Computed values

DFT-LDA run on Al2Si2O7 (P2_1/c, #14), neutral silicon-on-aluminum antisite defect, 44-atom cell finished: total spin magnetic moment of the cell = 1 Bohr magnetons, largest local spin magnetic moment μ_spin = 0.532 Bohr magnetons
r2SCAN+rVV10 run on Mo2W2STe7 (P3m1, #156), neutral tellurium vacancy (site 5 of 7), 36-atom cell finished: total spin magnetic moment of the cell = 2.004 Bohr magnetons, largest local spin magnetic moment μ_spin = 0.643 Bohr magnetons
r2SCAN+D3(BJ)-ATM run on beta-lithium orthotantalate, ruthenium substitutional on tantalum, 1 in 4 finished: total spin magnetic moment of the cell = 3 Bohr magnetons
DFT (PBEsol) run on indium phosphide (InP), nickel substitutional on indium, 1 in 16 (remark: doubtful: the moment doesn't fit the electron count, so bands are partly filled on this k-mesh) finished: total spin magnetic moment of the cell = 1.692 Bohr magnetons, largest local spin magnetic moment μ_spin = 0.681 Bohr magnetons
r2SCAN meta-GGA run on K4AuCuAs2 (C2/m), Hg substituting for Au, 1 in 4 (remark: doubtful: the moment doesn't fit the electron count, so bands are partly filled on this k-mesh) finished: total spin magnetic moment of the cell = 0.750 Bohr magnetons, largest local spin magnetic moment μ_spin = 0.071 Bohr magnetons
r2SCAN meta-GGA run on SbTaO4 (Pnna, #52), nitrogen substitutional on oxygen (2-fold site), 6.25% N finished: total spin magnetic moment of the cell = 1 Bohr magnetons, largest local spin magnetic moment μ_spin = 0.691 Bohr magnetons
r2SCAN meta-GGA run on Ga2SSe2 (I4_1md, #109), germanium substitutional on gallium, 1 in 12 (remark: doubtful) finished: total spin magnetic moment of the cell = 0.333 Bohr magnetons, largest local spin magnetic moment μ_spin = 0.055 Bohr magnetons
r2SCAN meta-GGA run on BaN3Cl (P21/m), C substituting for N (3-fold site), 1 in 18 finished: total spin magnetic moment of the cell = 1 Bohr magnetons, largest local spin magnetic moment μ_spin = 0.288 Bohr magnetons